Task: estimate the PBEsol result for the (100) NpRh<sub>2</sub>Ge<sub>2</sub> surface [No. 139] (6.1 Å thick film).
Answer: density of states within about 0.2 eV of the Fermi level 1.904 states/eV per atom, spin polarisation near the Fermi level 72.52 % and largest spin moment on one atom 3.887 μB

Task: estimate the HSE06 result for Pd<sub>9</sub>AgSn<sub>2</sub> [No. 123].
Answer: density of states within about 0.4 eV of the Fermi level 0.502 states/eV per atom

Q: What does PBEsol give for the Mn<sub>Cu</sub> defect in ZrCuGa [No. 62] (1/8 substitution)?
A: The substitution energy is 0.4 eV.

Task: estimate the sX-LDA result for Al<sub>2</sub>Se<sub>5</sub> [No. 12].
Answer: theoretical widest gap near the Fermi level 1.770 eV and theoretical gap between filled and empty levels 1.770 eV

Task: estimate the r2SCAN+rVV10 result for Co3Ni3Cu4 [P3m1].
Answer: density of states within about 0.4 eV of the Fermi level 0.701 states/eV per atom, spin polarisation near the Fermi level -54.47 % and largest spin moment on one atom 1.975 μB

Task: estimate the LDA result for the As<sub>Pb</sub> defect (11-fold site) in Ba<sub>3</sub>Pb<sub>5</sub> [No. 63] (1/20 substitution) (remark: doubtful: it includes the strain energy of another functional's geometry).
Answer: substitution energy -0.3 eV

Task: estimate the HSE06+D3(BJ) result for a sheet of At2Br [C2] (4 layers).
Answer: electron effective mass 0.54 m_e

Experimentally, undoped LaGaO3 (orthorhombic perovskite, Pnma) has a band gap of 4.4 eV.
Q: What does RS-DDH give for the Ba<sub>La</sub> defect in orthorhombic lanthanum gallate [No. 62] (1/8 substitution) (remark: doubtful: the k-mesh, or the interpolation on it, may be too coarse)?
A: The theoretical widest gap near the Fermi level is 4.862 eV.

Q: What does WC give for the H<sub>i</sub><sup>0</sup> defect in Zr<sub>2</sub>PdZn<sub>2</sub> [No. 127] (30 atoms per supercell)?
A: The density of states within about 0.4 eV of the Fermi level is 0.763 states/eV per atom.

Task: estimate the PBEsol result for the (110) Ti<sub>2</sub>Pd<sub>2</sub>GaSb surface [No. 122] (4.3 Å thick film).
Answer: surface energy 1.7 J/m2

Q: What does r²SCAN give for FeCo<sub>4</sub>Pt<sub>6</sub>Cu [No. 25]?
A: The volume is 14 Å³/atom.

Q: What does HSE06 give for TiPt<sub>7</sub> [No. 12]?
A: The density of states within about 0.4 eV of the Fermi level is 0.605 states/eV per atom.

Task: estimate the HISS result for ZrNbNiP [No. 11].
Answer: density of states within about 0.2 eV of the Fermi level 0.540 states/eV per atom

Task: estimate the r²SCAN result for Al substituting for Si (site 4 of 4) in Nb4IrPd3Si4 [Pm] (1 in 8).
Answer: substitution energy 0.6 eV

Task: estimate the r²SCAN result for the (11-20) La<sub>2</sub>Sc<sub>3</sub> surface [No. 166] (3.4 Å thick film).
Answer: surface energy 1.1 J/m2

Task: estimate the optPBE-vdW result for Hf<sub>4</sub>CoAg [No. 123].
Answer: density of states within about 0.4 eV of the Fermi level 0.704 states/eV per atom, spin polarisation near the Fermi level -6.26 % and largest spin moment on one atom 0.618 μB

Task: estimate the LDA result for Li<sub>6</sub>VSbO<sub>8</sub> [No. 3] (remark: doubtful: it includes the strain energy of another functional's geometry).
Answer: formation energy -2.4 eV/atom

Task: estimate the mBJ result for Pb substituting for In (site 2 of 2) in In2GaP3 [P21] (1 in 8).
Answer: theoretical widest gap near the Fermi level 0.721 eV and theoretical gap between filled and empty levels 0.000 eV

Task: estimate the r2SCAN+D3(BJ) result for Hf2ZrNb2S10 [P3m1].
Answer: lattice constant a 3.539 Å and lattice constant c 29.32 Å

Task: estimate the vdW-DF-cx result for the Al<sub>Ga</sub><sup>0</sup> defect (site 2 of 2) in ordered IrGa<sub>0.75</sub>Al<sub>0.25</sub> [No. 123] (32 atoms per supercell).
Answer: density of states within about 0.4 eV of the Fermi level 0.312 states/eV per atom

Q: What does PBEsol give for the Pt<sub>Ge</sub> defect in stannite-type Cu<sub>2</sub>ZnGeTe<sub>4</sub> (1/4 substitution) (remark: doubtful: it includes the strain energy of another functional's geometry)?
A: The substitution energy is 0.7 eV.

Task: estimate the mBEEF result for Sr<sub>2</sub>MoAlO<sub>6</sub> [No. 225].
Answer: density of states within about 0.4 eV of the Fermi level 0.282 states/eV per atom, spin polarisation near the Fermi level 97.80 % and largest spin moment on one atom 0.908 μB

Task: estimate the PET-OMat-S (machine-learned potential) result for Pd6Ge2As [P-62m].
Answer: shear modulus (Hill average) 33.08 GPa, Young's modulus (Hill average) 92.30 GPa, elastic constant C11 201.6 GPa, elastic constant C12 140.1 GPa, elastic constant C13 138.7 GPa and elastic constant C33 140.7 GPa

Q: What does PBEsol give for ScRh<sub>2</sub>Si [No. 139]?
A: The bulk modulus is 202 GPa.